DFT results

Calculations on Sn-doped Si(001) with +4% applied strain in Br ambient (Δμ_Br = −0.4 eV) with r²SCAN yield a γ_surf of 0.694 J m⁻², a clearing threshold in Δμ of -1.12 eV, a distance in chemical potential to a phase boundary of 0.67 eV and an energy of the segregated relative to the unsegregated state of -0.175 eV.
Calculations on Si in Ge(001) at +2% strain under Te at Δμ = −0.08 eV with r²SCAN yield a γ_surf of 0.218 J m⁻², a clearing threshold in Δμ of -0.938 eV, a mean surface stress of -0.280 N/m, a distance in chemical potential to a phase boundary of 0.86 eV and an energy of the segregated relative to the unsegregated state of -0.0959 eV.